Simulation summary

- GaAs (110) (F-43m)/AlGaN2 (100) (Pmc2_1) [wurtzite (11-20)] junction: r2SCAN+rVV10 with HSE06 band edges valence-band edge of GaAs above that of AlGaN2 1.95 eV, conduction-band edge of GaAs above that of AlGaN2 -1.13 eV
- InAs (110) (F-43m)/AlSb (110) (F-43m) junction: r2SCAN+rVV10 with HSE06 band edges valence-band edge of InAs above that of AlSb -0.16 eV, conduction-band edge of InAs above that of AlSb -1.42 eV; vs observed: the interface of AlSb with InAs: conduction band offset 1.35 eV (AlSb's edge is the higher, 300 K); the interface of InAs with AlSb: valence band offset 0.11 eV (AlSb's edge is the higher, 300 K)
- GaN (100) (F-43m)/LiF (100) (Fm-3m) junction: r2SCAN+rVV10 with HSE06 band edges valence-band edge of GaN above that of LiF 5.49 eV, conduction-band edge of GaN above that of LiF -3.36 eV
- InGaP2 (100) (P-4m2) [zincblende (110)]/TiS3 (001) (P2_1/m) junction: r2SCAN+rVV10 with HSE06 band edges valence-band edge of InGaP2 above that of TiS3 0.58 eV, conduction-band edge of InGaP2 above that of TiS3 1.27 eV